Calculated properties

* Cu3PSe3S (Cm): r2SCAN formation energy from the elements -0.24 eV atom⁻¹
* As1 Co3 Ge2 (No. 62): r2SCAN formation energy from the elements -0.13 eV atom⁻¹
* KBaAgGeTe4 (I222): r2SCAN+rVV10 formation energy from the elements -0.84 eV atom⁻¹
* N2 Ta3 Zn2 (No. 194): r2SCAN formation energy from the elements -0.66 eV atom⁻¹
* N6 Re3 Sc1 (No. 8): r2SCAN formation energy from the elements -0.39 eV atom⁻¹
* Ba1 Bi24 Pd8 (No. 200): r2SCAN+rVV10 formation energy from the elements -0.21 eV atom⁻¹
* Rb2Pd2S3 (Fmmm): r2SCAN+rVV10 formation energy from the elements -0.92 eV atom⁻¹
* CoNi2Si6 (P-3m1): r2SCAN formation energy from the elements -0.41 eV atom⁻¹
* B36 Tm1 V17 (No. 191): r2SCAN formation energy from the elements -0.75 eV atom⁻¹
* Be1 Bi2 O9 Ta2 (No. 9): r2SCAN formation energy from the elements -2.42 eV atom⁻¹
* Be1 Cs2 H6 Si1 (No. 156): r2SCAN formation energy from the elements -0.24 eV atom⁻¹
* Ca1 Cu3 O12 V4 (No. 204): r2SCAN formation energy from the elements -2.20 eV atom⁻¹
* Na1 O4 Pd1 V1 (No. 91): r2SCAN formation energy from the elements -1.85 eV atom⁻¹
* Mo3 Sc1 (No. 156): r2SCAN formation energy from the elements 0.10 eV atom⁻¹
* Al2 B2 Mn5 (No. 64): r2SCAN formation energy from the elements -0.25 eV atom⁻¹
* CuAlSi2P4 (I-4): HSE06+D3 formation energy from the elements -0.38 eV atom⁻¹
* Mg2RhN2 (I4/mmm): r2SCAN formation energy from the elements -0.49 eV atom⁻¹
* Co10AlB3 (Fm-3m): r2SCAN formation energy from the elements -0.14 eV atom⁻¹
* cesium tin tribromide (No. 62): r2SCAN+rVV10 formation energy from the elements -1.36 eV atom⁻¹
* La1 Ni2 Si2 Ta1 (No. 164): r2SCAN formation energy from the elements -0.70 eV atom⁻¹
* La2 O1 S4 Sn1 (No. 55): r2SCAN+rVV10 formation energy from the elements -2.06 eV atom⁻¹
* La1 Rh1 Se3 (No. 62): r2SCAN+rVV10 formation energy from the elements -1.44 eV atom⁻¹
* PbThO4 (P2/c): HSE06+D3 formation energy from the elements -2.40 eV atom⁻¹
* wakefieldite (yttrium orthovanadate): r2SCAN+rVV10 formation energy from the elements -3.33 eV atom⁻¹
* Zn4Be3H4Te5 (C2): r2SCAN+rVV10 formation energy from the elements -0.35 eV atom⁻¹
* B1 Co4 I1 La3 Si3 (No. 44): r2SCAN formation energy from the elements -0.70 eV atom⁻¹
* O14 Sn1 Ta2 Zr4 (No. 15): r2SCAN formation energy from the elements -3.29 eV atom⁻¹
* C6 Cs1 Mo3 O6 Ti6 (No. 189): r2SCAN formation energy from the elements -1.74 eV atom⁻¹
* Cu1 Ga1 S4 Sr1 Zn1 (No. 82): r2SCAN formation energy from the elements -1.12 eV atom⁻¹
* Cu1 Nb2 Ni5 (No. 123): r2SCAN formation energy from the elements -0.20 eV atom⁻¹
* ThCr2Si2-type LaCo2Si2 (I4/mmm): r2SCAN formation energy from the elements -0.65 eV atom⁻¹
* As4 Cu1 Fe3 Mn4 (No. 111): r2SCAN formation energy from the elements -0.26 eV atom⁻¹